Simulation summary

melt-quenched amorphous germanium-arsenic-selenium (32 at.% Ge, 28 at.% As and 40 at.% Se)
functional: r2SCAN+rVV10
remark: a learned potential made the glass
density: 4.624 g/cm³
Young's modulus: 26.426 GPa
mean coordination: 2.923
mean bond length: 2.439 Å
formation energy: -0.076 eV/atom

amorphous La56Al27Hf17 oxynitride with 23% N
functional: DFT-r2SCAN
remark: a learned potential made the glass
static dielectric constant: 21.536

melt-quenched amorphous silicon-arsenic-tellurium-sulfur (14 at.% Si, 9 at.% As, 71 at.% Te and 6 at.% S)
functional: r2SCAN+rVV10
remark: a learned potential made the glass
density: 4.95 g/cm³

amorphous Ge13Sb7Se80
functional: r2SCAN+rVV10
remark: a learned potential made the glass
density: 4.40 g/cm³

melt-quenched amorphous In$_{26.3}$Sn$_{7.1}$Zn$_{3.5}$Al$_{2.4}$O$_{60.7}$
functional: r2SCAN+rVV10
remark: a learned potential made the glass
harmonic heat capacity (100 K): 0.167 J/(g K)
harmonic heat capacity (150 K): 0.245 J/(g K)
harmonic heat capacity (200 K): 0.305 J/(g K)
harmonic heat capacity (250 K): 0.348 J/(g K)
harmonic heat capacity (300 K): 0.380 J/(g K)
harmonic heat capacity (400 K): 0.419 J/(g K)

melt-quenched amorphous Al$_{21.8}$Si$_{15.2}$O$_{63}$
functional: r2SCAN+rVV10
remark: a learned potential made the glass
density: 2.709 g/cm³
Young's modulus: 103.368 GPa
mean coordination of the cations: 4.265
mean bond length: 1.732 Å
formation energy: -3.069 eV/atom

melt-quenched amorphous SiN:H (32 at.% Si, 18 at.% N and 50 at.% H, density 1.859 g/cm³)
functional: r2SCAN+rVV10
remark: a learned potential made the glass
harmonic heat capacity (100 K): 0.314 J/(g K)
harmonic heat capacity (150 K): 0.491 J/(g K)
harmonic heat capacity (200 K): 0.661 J/(g K)
harmonic heat capacity (250 K): 0.821 J/(g K)
harmonic heat capacity (300 K): 0.964 J/(g K)
harmonic heat capacity (400 K): 1.19 J/(g K)

a-Ta$_{7}$C$_{3}$
functional: DFT-r2SCAN
remark: a learned potential made the glass
density: 14.8 g/cm³